First-principles data

antipolar orthorhombic (Pbca) ZrO2 co-doped with 6.25 cat.% Si and 6.25 cat.% Sn (stress-free, one quasi-random Zr28Si2Sn2O64 cell) was studied in r²SCAN+rVV10, where its effective CN of Si equals 4.7, its average bond length of Si equals 1.763 angstrom, its effective CN of Zr equals 6.7, its average bond length of Zr equals 2.144 angstrom, its effective CN of Sn equals 6.7 and its average bond length of Sn equals 2.126 angstrom.

tetragonal (P42/nmc) Hf0.5Zr0.5O2 co-doped with 6.25 at.% Si and 6.25 at.% Ce (cation basis) (stress-free, one quasi-random Hf14Zr14Si2Ce2O64 cell) was studied in r²SCAN+rVV10 (remark: the tetragonal cell is distorted, and is tetragonal only on average), where its effective CN of Si equals 4.0, its average bond length of Si equals 1.659 angstrom, its effective CN of Hf equals 6.3, its average bond length of Hf equals 2.122 angstrom, its effective CN of Zr equals 6.2 and its average bond length of Zr equals 2.129 angstrom.